First-principles data

- Y₃Au (Cmcm): DFT (r2SCAN) field gradient Vzz (Au) 33.6 ×10²¹ V/m², field gradient's asymmetry (Au) 0.24, quadrupole coupling size (Au) 445 MHz, highest NQR line (Au) 225 MHz
- SrAs (P6̄2m), oxygen on the arsenic site, site 4h at 1/3 2/3 0.21: DD-RSH-CAM (remark: further charges may be stable) transition level above valence band (+1/-1) 0.33 eV, transition level below conduction band (+1/-1) 0.53 eV
- Hf₅Ir₂In₄ (Pbam), 193Ir Mössbauer effect: DFT (r2SCAN) quadrupole splitting (Ir) 4.11 mm/s, field gradient Vzz (Ir) 26.2 ×10²¹ V/m², field gradient's asymmetry (Ir) 0.31
- Ca2GeO4 (Pnma), interstitial Ca, in the growth that favours it most: r²SCAN with HSE06 band edges (remark: further charges may be stable) formation energy with Fermi level at valence band top (charge +1) 0.05 eV
- Co₄Rh₃Ir₂ (C2/m): DFT (r2SCAN) field gradient Vzz (Ir) 4.78 ×10²¹ V/m², field gradient's asymmetry (Ir) 0.19, quadrupole coupling size (Ir) 94.4 MHz, highest NQR line (Ir) 47.5 MHz
- MnNi₁₂Ga₃ (P4/mmm): r²SCAN+SOC orbital moments (spins along c, Mn) 0.013 μB, orbital moments (spins along a, Mn) 0.014 μB
- Sc₃Ir (Pnma): DFT (r2SCAN) field gradient Vzz (Ir) -21.9 ×10²¹ V/m², field gradient's asymmetry (Ir) 0.99, quadrupole coupling size (Ir) 433 MHz, highest NQR line (Ir) 249 MHz
- rhombohedral LAO, magnesium on the aluminum site neighboring magnesium on the aluminum site: PBE0 (remark: the host may rearrange around Mg_Al–Mg_Al(+2); the host may rearrange around Mg_Al–Mg_Al(+1); a level of Mg_Al–Mg_Al may be missing) transition level above valence band (+2/+1) 0.55 eV
- BaAu₂SnSeS₃ (P1): r²SCAN+rVV10 rms displacement along one axis at 298 K (Ba) 0.151 Å, rms displacement along one axis at 298 K (Au) 0.137 Å, rms displacement along one axis at 298 K (Sn) 0.121 Å, rms displacement along one axis at 298 K (Se) 0.133 Å, rms displacement along one axis at 298 K (S) 0.134 Å
- quartz-type germania, fluorine on the oxygen site neighboring hydrogen in an interstitial position: hybrid DFT (HSE06) metastable transition level above valence band (+2/+1) 3.87 eV, metastable transition level below conduction band (+2/+1) 1.68 eV, metastable transition level above valence band (+1/0) 3.05 eV, metastable transition level below conduction band (+1/0) 2.50 eV
- half-Heusler LiCdAs (F-43m): DFT (r2SCAN) (remark: signs depend on the cell's orientation) piezoelectric stress coefficient (e14) 0.01 C/m²
- Y2CoZn16 (R3m): DFT (r2SCAN) mean Bader basin volume (Y) 16.3 Å³, mean Bader basin volume (Co) 14.5 Å³, mean Bader basin volume (Zn) 15.2 Å³
- Ca₃Ir₂Si₃ (Pnma): DFT (r2SCAN) field gradient Vzz (Ir) 10.4 ×10²¹ V/m², field gradient's asymmetry (Ir) 0.82, quadrupole coupling size (Ir) 205 MHz, highest NQR line (Ir) 114 MHz
- HfO2 (Pca21), Ce on Hf's site, in the growth that favours it most: r²SCAN with HSE06 band edges (remark: further charges may be stable) formation energy with Fermi level in mid gap 0.75 eV
- bromellite (beryllium oxide), lithium on the beryllium site neighboring lithium on the beryllium site: hybrid DFT (HSE06) net spin moment (charge 0) 0 μB
- PtCu₅ (C2/m): DFT (r2SCAN) field gradient Vzz (Pt) -4.61 ×10²¹ V/m², field gradient's asymmetry (Pt) 0.30
- alpha-PbO2-type SnO2 (Pbcn), Sn vacancy: r²SCAN with HSE06 band edges unpaired electrons (charge +4) 0.00, unpaired electrons (charge +3) 1
- Y3O2(SeO3)2Cl (Pnma): DFT (r2SCAN) rms displacement at 298 K (Y, a) 0.083 Å, rms displacement at 298 K (Y, b) 0.079 Å, rms displacement at 298 K (Y, c) 0.078 Å, rms displacement at 298 K (Se, a) 0.096 Å, rms displacement at 298 K (Se, b) 0.078 Å, rms displacement at 298 K (Se, c) 0.089 Å
- Y₃MgRuIr₂Zn₂ (Amm2): DFT (r2SCAN) field gradient's asymmetry (Ru) 0.58
- Tl₃BiSb₂Te₆ (C2/m), 121Sb Mössbauer effect: r²SCAN+rVV10 quadrupole coupling (Sb) 0.31 mm/s, field gradient Vzz (Sb) -0.71 ×10²¹ V/m², field gradient's asymmetry (Sb) 0.09
- amorphous Sb-Se (47 at.% Se, balance Sb): r²SCAN with HSE06's shift (remark: a learned potential made the glass; this method failed a lab check: Tauc gap, between like materials) calculated Tauc gap 0.811 eV
- La₄PdGa₃ (Pmm2): DFT (r2SCAN) net magnetic moment 0.00 μB/atom
- Rb₂HgMnBr₆ (C2/m): r²SCAN+U+rVV10 quadrupole coupling size (Hg) 124 MHz, highest NQR line (Hg) 62.5 MHz, field gradient's asymmetry (Mn) 0.35
- wurtzite ZnO (P63mc), interstitial Zn, in the growth that favours it most: r²SCAN with HSE06 band edges (remark: further charges may be stable) formation energy with Fermi level in mid gap 0.63 eV
- Sr₂RhIrZn₆ (R3̄m): DFT (r2SCAN) field gradient's asymmetry (Sr) 0.00
- YIrIn4Ga (P4/mmm), 193Ir Mössbauer spectrum: DFT (r2SCAN) quadrupole splitting (Ir) 0.78 mm/s, field gradient Vzz (Ir) 5.09 ×10²¹ V/m², field gradient's asymmetry (Ir) 0.00
- VCo₂Pt₆ (Fmmm): r²SCAN+SOC magnetic anisotropy constant 3.96 MJ/m³, magnetic anisotropy energy 1.0 meV per magnetic atom, magnetic anisotropy field 27 T, magnetic hardness parameter 6.08, bound on the energy product 27 kJ/m³
- Bi2MgTe4 (R-3m): r²SCAN+SOC (remark: The undoped crystal's own electrons and holes change the coefficient by 10 μV/K or more up to 10¹⁸ per cm³ at 300 K, up to 10¹⁹ at 600 K and up to 10²⁰ at 900 K, and the second set's often at heavier doping and lower temperature too. Those values, of which some even have their sign reversed, hang on the gap, and on giving electrons and holes the same relaxation time. r2SCAN usually makes a gap too narrow. HSE06 gives these bands a gap of 0.16 eV) undoped Seebeck coefficient (c, 900 K) 56 μV/K
- Nb₅Rh₄Ir (P4/mmm): DFT (r2SCAN) field gradient Vzz (Ir) 5.15 ×10²¹ V/m², field gradient's asymmetry (Ir) 0.00, quadrupole coupling size (Ir) 102 MHz, highest NQR line (Ir) 50.9 MHz
- Co₅RhPt₆ (Immm): r²SCAN+SOC orbital moments (spins along b, Rh) 0.071 μB, orbital moments (spins along a, Rh) 0.046 μB
- α-quartz silica, fluorine on the oxygen site neighboring nitrogen on the oxygen site: DFT (r2SCAN) (remark: F_O–N_O(+1) is lower with its parts further apart) transition level above valence band (+2/+1) -0.26 eV
- V(CN₂)F (Cmcm): r²SCAN+SOC orbital moments (spins along [1 0.01 0], V) -0.044 μB, orbital moments (spins along [−0.13 1 0], V) -0.024 μB